First-principles data

monolayer WSeS stacked on monolayer ZrSe3 by r2SCAN+rVV10 with HSE06 band edges -> Ec(WSeS) - Ec(ZrSe3) 0.579 eV
tetragonal Nb5Te4(110) contact on orthorhombic GeSe(100) by r2SCAN+rVV10 with HSE06 band edges (remark: this method failed a lab check: a barrier's change between two metals on one substrate) -> n-type Schottky barrier height 0.55 eV, p-type Schottky barrier height 0.78 eV
Si(110)/TiSi(010) heterointerface with Ge atoms occupying Si sites, 1.59×10¹⁴ cm⁻² by DFT-r2SCAN (remark: an idealized interface; this method failed its lab check) -> Schottky barrier height change for electrons relative to the clean interface 0.00 eV
AlGaN2(0001) contacted by NbPtSi by r2SCAN with HSE06 band edges (remark: this method failed its lab check) -> n-type Schottky barrier height 1.50 eV, p-type Schottky barrier height 2.69 eV
hexagonal SrAg5(0001)/trigonal CaMg2As2(0001) by r2SCAN+rVV10 -> minimum interfacial distance 2.64 angstrom, interface dipole barrier 1.00 eV
cubic Cr(100) contact on tetragonal Sr4P2O(001) by r2SCAN+rVV10 with HSE06 band edges (remark: this method failed a lab check: a barrier's change between two metals on one substrate) -> n-type Schottky barrier height -0.07 eV, p-type Schottky barrier height 1.98 eV
Ti2N(110) with a La(111) overlayer by r2SCAN+rVV10 -> work of separation (WoS) 2.53 J m⁻², work of adhesion (capped at twice the metal surface energy) 1.70 J m⁻², contact angle 0 °, film–substrate separation 2.03 angstrom
P21/m ZrTe3(001) on Cmce KO(110) by r2SCAN+rVV10 (remark: this method failed a lab check: work of separation) -> work of interfacial separation 0.42 J m⁻²
epitaxial BaTiO3 on Ge(001), with 6 added O atoms by r2SCAN+rVV10 (remark: not checked against measurements) -> out-of-plane electronic dielectric constant of the film 5.73
NbTa electrode on amorphous HfO2 by r2SCAN with HSE06 band edges (remark: a learned potential made the glass; doubtful) -> p-type Schottky barrier height 4.148 eV
Al(100) contact to single-layer WSi2N4 by r2SCAN+rVV10 -> unrelaxed work of separation W_sep 0.292 J m⁻², vertical separation dz at the interface 3.649 angstrom, WF of the contact 4.370 eV, vacuum level shift on adding the 2D layer -0.263 eV
orthorhombic BiInO3(010)/cubic ZnTe(110) heterojunction by r2SCAN+rVV10 with HSE06 band edges -> Ev(BiInO3) - Ev(ZnTe) -1.67 eV
3C-SiC(110) contacted by TaNi2Ga by r2SCAN with HSE06 band edges (remark: this method failed its lab check) -> n-type Schottky barrier height 0.79 eV, p-type Schottky barrier height 1.44 eV
amorphous Al0.6Hf0.4O1.46N0.16 on 4H-SiC by r2SCAN with hybrid band edges (remark: a learned potential made the glass) -> valence-band offset ΔEv (barrier for holes from 4H-SiC into Al0.6Hf0.4O1.46N0.16) 2.054 eV
largely disordered La electrode on amorphous HfSiO4, interfacial oxygen 2 nm⁻² by DFT-r2SCAN (remark: a learned potential made the glass) -> vacuum WF of the gate electrode with the dielectric removed 2.743 eV
orthorhombic ScSi(111) contact on tetragonal ZrSiO4(110) by r2SCAN+rVV10 with HSE06 band edges (remark: this method failed a lab check: a barrier's change between two metals on one substrate) -> n-type Schottky barrier height 1.29 eV, p-type Schottky barrier height 5.20 eV
NbN(110) with a Rh(111) overlayer by r2SCAN+rVV10 -> film–substrate separation 2.09 angstrom
Fm-3m NiSi2(111) on Pnma SrCaGe(100) by r2SCAN+rVV10 -> minimum interfacial distance 2.61 angstrom, interface dipole barrier 2.52 eV
rhombohedral Ni3Se2(10-11)/tetragonal InGaP2(100) [zincblende (110)] by r2SCAN+rVV10 -> minimum interfacial distance 2.20 angstrom, interface dipole barrier 0.06 eV
In0.5625Ga0.4375P0.375Sb0.625/GaSb on GaSb(001) by HSE06 + SOC -> Ev(In0.5625Ga0.4375P0.375Sb0.625) - Ev(GaSb) -0.236 eV, computed band gap of GaSb 0.589 eV
tetragonal PdHg(110)/cubic Lu2O3(110) by r2SCAN+rVV10 -> minimum interfacial distance 2.27 angstrom, interface dipole barrier 1.09 eV
Si(111)/NiSi2(111) heterointerface of type B with Ga atoms occupying Si sites, 1.95×10¹⁴ cm⁻² by DFT-HSE06 (remark: an idealized interface; the same calculation in r2SCAN failed its lab check) -> segregation energy relative to bulk silicon -0.92 eV, segregation energy E_seg from the NiSi2 interior 0.52 eV, impurity energy in bulk NiSi2 relative to bulk silicon -1.44 eV, Schottky barrier height change for electrons relative to the clean interface 0.12 eV
Nb2C(0001) with a Mg(0001) overlayer by r2SCAN+rVV10 -> work of separation (WoS) 2.98 J m⁻², work of adhesion (capped at twice the metal surface energy) 1.33 J m⁻², contact angle 0 °, film–substrate separation 2.46 angstrom
Sb(0001) on MoSi-ended Mo3Si(001) (A15 structure) by r2SCAN+rVV10 -> work of separation (WoS) 1.36 J m⁻², work of adhesion (capped at twice the metal surface energy) 0.60 J m⁻², contact angle 0 °, film–substrate separation 2.41 angstrom
tetragonal Ba3In2O6(001)/cubic LaP(100) heterojunction by r2SCAN+rVV10 with HSE06 band edges -> Ev(Ba3In2O6) - Ev(LaP) -2.05 eV, Ec(Ba3In2O6) - Ec(LaP) -0.01 eV
tetragonal Nb5Ge3(101)/hexagonal Cr2AlC(0001) by r2SCAN+rVV10 -> work of interfacial separation 4.70 J m⁻², minimum interfacial distance 2.46 angstrom, contact potential difference -0.65 eV
cubic LiH(100)/cubic Co3O4(100) heterojunction by r2SCAN+rVV10 with HSE06 band edges -> Ev(LiH) - Ev(Co3O4) 1.59 eV, Ec(LiH) - Ec(Co3O4) 2.35 eV
amorphous Si0.6Sc0.4O1.8 on GaN by dielectric-dependent PBE0 (remark: a learned potential made the glass) -> computed band-gap energy of the gate insulator 7.853 eV
amorphous B0.7Sc0.3O0.91N0.39 on GaN by r2SCAN with hybrid band edges (remark: a learned potential made the glass; this method failed a lab check: barrier for electrons) -> conduction-band offset ΔEc (B0.7Sc0.3O0.91N0.39 minus GaN) 2.892 eV
Sb(0001) on CeO2(110) (fluorite structure) by r2SCAN+rVV10 with HSE06 band edges -> n-type Schottky barrier height 1.77 eV
amorphous CaSiO3 on GaN by DFT-r2SCAN (remark: a learned potential made the glass) -> gate insulator density ρ_ins 2.652 g/cm^3, insulator's high-frequency relative permittivity ε∞ 2.563
P-3m1 Mg3Sb2(10-11) on F-43m ZnTe(100) by r2SCAN+rVV10 -> work of interfacial separation 0.62 J m⁻², minimum interfacial distance 2.64 angstrom, interface dipole barrier -1.04 eV